First-principles data

Calculations on CaSnCd2O4 (Aem2) with DFT-r2SCAN (remark: doubtful: it includes the strain energy of another functional's geometry) yield a ΔE relative to the Pmm2 configuration of -43.98 meV per atom.